Calculated properties

## wurtzite AlN in P63mc, Be on Al's site next to Li on Al's site, in its lowest form at each charge
DD-r²SCAN results
remark: the spin is unsure; not checked against measurements
lowest principal elastic dipole moment at charge 0 (positive sign: defect expands the lattice): -0.3 eV
intermediate principal elastic dipole component, charge 0 (sign convention: positive = expansive): 1.0 eV
maximum eigenvalue of the elastic dipole tensor P<sub>ij</sub> for q = 0 (positive = expansive): 2.0 eV

## N<sub>2</sub>H<sub>4</sub>-based thermal ALD of ruthenium from [Ru(η⁵-2,4-Me2C5H5)2] on Ru(0001), doses: 10 Pa for 2 s then 100 Pa for 10 s, with 5 s purges, dmpd: 2,4-dimethylpentadienyl
a mean-field microkinetic model on rev-vdW-DF2 (worse than guessing on published processes) results
remark: this model missed its lab check; the model has no sink for the precursor's carbon, so any that stays limits growth; self-limited growth
net Ru atom uptake per ALD cycle at 400 °C: 1.0 atoms/nm²

## monoclinic Ga<sub>2</sub>O<sub>3</sub>, Re-for-Ga substitution, charge +1, spin 3/2, on the Ga site with 6 O at a mean 2.00 Å, about Cs symmetry, nucleus: O with 2 Ga at 1.86 to 1.98 Å and 1 Re at 2.00 Å, 2.0 Å from the atom with the most spin, mean of 2 alike
r²SCAN on HSE06 geometries results
remark: in a test radical the isotropic part was over 25% off the all-electron value
¹⁷O A<sub>iso</sub>: -6.46 MHz
¹⁷O anisotropic HFCC A<sub>aniso</sub> (A∥ = A<sub>iso</sub> + 2A_aniso): -3.25 MHz

## gaseous GaMe2(SMe), name: (methanethiolato)dimethylgallium
binary-encounter-Bethe (BEB) theory on G0W0 levels//ωB97X-D3(BJ) results
remark: not checked against measurements
⟨σ<sub>ion</sub> v⟩ for Maxwellian electrons at kT_e = 2 eV: 6.1e-16 m³/s
⟨σ<sub>ion</sub> v⟩ for Maxwellian electrons at kT_e = 3 eV: 4.4e-15 m³/s
⟨σ<sub>ion</sub> v⟩ for Maxwellian electrons at kT_e = 5 eV: 2.6e-14 m³/s
⟨σ<sub>ion</sub> v⟩ for Maxwellian electrons at kT_e = 10 eV: 1.3e-13 m³/s

## Mo<sub>2</sub>C in Pbcn, Mn interstitial
optB86b-vdW on r²SCAN geometries results
Mn magnetic moment: 0.4 Bohr magnetons

## antipolar o-phase of ZrO<sub>2</sub> with space group P 2_1/b 2_1/c 2_1/a (Pbca), on a (011) polar-phase template at +1% epitaxial strain, each phase in its own minimum-energy orientation
r²SCAN+rVV10 results
remark: not checked against measurements
shortest edge length of the pseudo-cubic unit cell: 5.033 Å
b<sub>pc</sub> (a<sub>pc</sub> ≤ b<sub>pc</sub> ≤ c<sub>pc</sub>): 5.094 Å
longest pseudocubic lattice constant: 5.323 Å

## Ru<sub>2</sub>Al<sub>3</sub> in I4/mmm, Os-for-Al substitution, lowest-energy inequivalent site
r2SCAN results
remark: not checked against measurements
Os impurity formation energy, referenced to bulk Os and bulk Al: 2.46 eV

## RuTi in Pm-3m, vacancy-mediated Na diffusion, on the Ru sublattice, in a pair with one Ru vacancy
r2SCAN results
Bader charge on Na in the most stable configuration: 0.68 e
local magnetic moment on Na in the most stable configuration: 0 Bohr magnetons
relaxation volume in the lowest-energy state: 1.4 Å³
shortest Na-Ti distance in the lowest-energy state: 2.68 Å
shortest Na-Ru distance in the lowest-energy state: 3.06 Å